Calculated properties

ScCo2In (P4/mmm), neutral scandium vacancy (VSc), 32-atom cell | HSE06 | DOS near EF (about ±0.4 eV): 0.344 states/eV per atom
Ca5RhPd4 (110) surface (P4/mmm), 5.0 Å film | HSE06 | calculated E_gap: 0.0 eV
FeSeS (001) surface (P2_13), 11.0 Å film | PET-OMat-S (machine-learned potential) | surface formation energy: 0.9 J m-2
Ta3W3Mo2 (Amm2), tantalum-site bismuth (BiTa) (next to 2 Mo, 2 Ta and 4 W), 1 in 12 | r²SCAN | DOS near EF (about ±0.4 eV): 0.562 states/eV per atom
Hf3Zr3NbN8 (R-3m), neutral interstitial hafnium (Hf(i)), 30-atom cell | r²SCAN | DOS near EF (about ±0.4 eV): 0.279 states/eV per atom
Ti5FeN6 (C2/m) | LDA (remark: not the ground state) | DOS near EF (about ±0.4 eV): 0.418 states/eV per atom | spin polarisation near the Fermi level: -12.34 % | max. atomic spin moment ms: 3.260 μ_B
CdAl4SbAs2PSe (Pm) | WC (remark: doubtful: it includes the strain energy of another functional's geometry) | excess enthalpy over a mechanical mixture of Pm CdAl4SbAs3Se and Pm CdAl4SbP3Se: -0.453 meV/atom
Hf2Ti3N4 (P-3m1) | HSEsol | DOS near EF (about ±0.4 eV): 0.327 states/eV per atom
CoNiP (P4/nmm) | PBEsol+DMFT | calculated E_gap: 0.0 eV
wurtzite BP, boron-site tin (SnB), 1 in 36 | GFN1-xTB (tight binding) (remark: doubtful) | calculated widest gap in the density of states around EF: 0.724 eV; vs experimental value: undoped BP (F-43m): band gap 2.0 eV (298 K)
GeTe2 (110) surface (I-42d), 8.2 Å film | HSE06 | electron affinity: 4.1 eV
CaZn2GaSi (I-4m2), gallium-site lead (PbGa), 1 in 5 | N12 | DOS near EF (about ±0.4 eV): 0.287 states/eV per atom
Rb2Bi2O5 (P1) | PBEsol | Voigt-Reuss-Hill Poisson ratio ν_VRH: 0.269 | isotropic aggregate VP: 2.760 km s⁻¹ | polycrystalline transverse sound velocity: 1.551 km s⁻¹ | elastic Debye temperature θD: 187.0 K
Sr3Zn3SiGe2 (R32) | PET-OMat-S (machine-learned potential) | ΔEf: -0.5 eV atom⁻¹
Y4ScAg5 (110) surface (P4/mmm), 9.9 Å film | PET-OMAD-S (machine-learned potential) | surface formation energy: 1.0 J m-2
Zr2IBr5 (Amm2), neutral iodine antisite on the bromine site (IBr) (site 2 of 3), 32-atom cell | LDA | calculated widest gap in the density of states around EF: 0.944 eV | calculated highest occupied to lowest unoccupied eigenvalue gap: 0.000 eV
Ti3VIn2 (Amm2) | rSCAN (remark: doubtful: it includes the strain energy of another functional's geometry) | excess enthalpy over a mechanical mixture of I4/mmm V2In and I4/mmm Ti2In: -18.60 meV/atom
Ga5AlAs4Sb2 (Pmm2) | PBEsol+D3(BJ) (remark: doubtful: it includes the strain energy of another functional's geometry) | ΔEf: -0.2 eV atom⁻¹
Ag3AsO4 (R3c) | r²SCAN | elastic stiffness c44: 16.93 GPa | Voigt-Reuss-Hill Poisson ratio ν_VRH: 0.426 | isotropic aggregate VP: 3.776 km s⁻¹ | polycrystalline transverse sound velocity: 1.351 km s⁻¹ | elastic Debye temperature θD: 187.4 K
LaH2I (P-3m1) | HSE06+D3 | average electron effective mass: 0.82 m₀
CuInS2 (010) surface (Pna2_1), 15.5 Å film | OFR2 | electron affinity: 4.4 eV; vs experimental value: CuInS2 (chalcopyrite, I-42d): electron affinity 4.04 eV
Ca6HfSe2S6 (Fm-3m) | r2SCAN0 | calculated E_gap: 4.2 eV
LaCu4AsP2 (P4/nmm), neutral Cu-on-La antisite, 32-atom cell, from the pure elements | vdW-DF-C09 (remark: doubtful: it includes the strain energy of another functional's geometry) | ΔEf: 5.2 eV
PtNiGe2 (P21/m), (010) surface, 9.0 Å film | r²SCAN | surface formation energy: 1.5 J m-2